Q: What does r²SCANh give for orthorhombic zinc silicon nitride (No. 33)?
A: The net magnetic moment is 0.00 μB per atom.

Task: estimate the r²SCAN result for Cu7Hf16N16Se12 (No. 160).
Answer: volume 15.2 Å³ per atom

Task: estimate the r²SCAN result for HoPaO4 (No. 131) (remark: no self-trapped carrier was found).
Answer: hole self-trapping energy 0.00 eV

Task: estimate the a learned potential, in random cells that it relaxed and DFT didn't result for CsTaWO6 (P4122) (pair: Ta W).
Answer: ordering energy by a learned potential, in cells that it relaxed and DFT didn't -1 meV per atom

Task: estimate the r²SCAN+rVV10 result for KLiPt3Zn2Ga3 (No. 129).
Answer: formation energy -0.50 eV per atom

Task: estimate the r²SCAN+rVV10 result for CsMo3Te3 (No. 176).
Answer: net magnetic moment 0.00 μB per atom

Q: What does r²SCAN+rVV10 give for KRh2Sb2 (No. 139)?
A: The volume is 24.6 Å³ per atom.

Task: estimate the r²SCAN+rVV10 result for the (100) surface of CuBe2GaTe4 (I-4).
Answer: surface energy 0.86 J/m²

Task: estimate the r²SCAN+rVV10 result for La22EuThCu24Bi32 (No. 82).
Answer: formation energy -0.77 eV per atom

Task: estimate the r²SCAN+rVV10 result for Sr4Au7 (No. 10).
Answer: shear modulus 20 GPa and Young's modulus 53 GPa

Task: estimate the HSE result for SiSeS (No. 14).
Answer: computed band gap 3.51 eV

Task: estimate the r²SCAN result for hafnium digermanide (No. 129).
Answer: formation energy -0.29 eV per atom

Task: estimate the r²SCAN+U result for Ba16SrCu8Te7O48 (No. 123).
Answer: density 6.66 g/cm³, energy above competing phases 64 meV/atom and states at Fermi level 0.09 per eV per atom

Q: What does r²SCAN, against HSE06's band edges give for a hydrogen interstitial defect (H_i) in Ag3TaTe4 (No. 121)?
A: The defect's donor level, below the conduction-band bottom is 0.52 eV, the defect's deepest level, from the nearer band edge is 0.45 eV, the defect's acceptor level, above the valence-band top is 0.45 eV and the formation energy of interstitial H⁺ at the valence-band top is 1.10 eV.

Q: What does r²SCAN+rVV10 give for TlTiS4 (No. 14)?
A: The computed least direct gap is 1.05 eV.

Q: What does HSE give for famatinite-type Cu3AsSe4?
A: The computed band gap is 0.00 eV.
Measurements on it find a band gap of 0.88 eV (298 K).

Task: estimate the r²SCAN result for NiCoTe4 (No. 10).
Answer: volume 22.8 Å³ per atom

Q: What does r²SCAN give for tricalcium uranate (No. 14)?
A: The computed least direct gap is 2.44 eV.

Q: What does BEEF-vdW, on RPBE's structures give for the (100) BiPtTe surface (No. 29) (slab: large)?
A: The adsorption energy of H by BEEF-vdW is -0.22 eV, the adsorption energy of CO by BEEF-vdW is -0.66 eV and the adsorption energy of H less that of CO by BEEF-vdW is 0.44 eV.

Q: What does r²SCAN give for LaPaTiN3 (No. 44)?
A: The density is 8.69 g/cm³, the energy above competing phases is 183 meV/atom, the cohesive energy is 6.53 eV/atom and the states at Fermi level is 0.54 per eV per atom.

Task: estimate the r²SCAN+rVV10 result for Th3C4As (No. 121).
Answer: volume 19.1 Å³ per atom

Task: estimate the r²SCAN result for Co36IrB35 (No. 1) (remark: the magnetic order is undecided).
Answer: net magnetic moment 0.02 μB per atom

Task: estimate the r²SCAN result for CuSi2P3 (No. 44).
Answer: density 3.30 g/cm³, energy above competing phases 5 meV/atom and cohesive energy 4.17 eV/atom

Task: estimate the r²SCAN result for Mg3Ti13C8 (No. 221).
Answer: shear modulus 100 GPa and Young's modulus 242 GPa